Simulation summary

Task: estimate the PBEsol+U+D3 result for BiCuO2 (P2_1/m, monoclinic).
Answer: volume 15.8 Å³ per atom

Q: What does PET-OMat-S (machine-learned potential) give for PbSn4S5 (R-3m) (+2.4% uniaxial strain along [0001])?
A: The volume is 25.5 Å³ per atom.

Q: What does r²SCAN give for Co4MoTi5 (P4/mmm, tetragonal)?
A: The volume is 13.5 Å³ per atom.

Task: estimate the HSE06+D3 result for LaF2I (R-3m, rhombohedral).
Answer: volume 22.5 Å³ per atom

Task: estimate the r²SCAN result for TiGe2O6 (P-31m, trigonal).
Answer: volume 9.6 Å³ per atom

Q: What does HSE give for ordered Ti1.5Hf1.5C2 (P3m1, trigonal)?
A: The volume is 13.8 Å³ per atom.

Task: estimate the TM result for NiCoB2 (Amm2, orthorhombic).
Answer: volume 7.7 Å³ per atom

Task: estimate the r²SCAN result for ordered Mg0.25Hg0.25Zn0.25Cd0.25S (Cm, monoclinic).
Answer: volume 23.2 Å³ per atom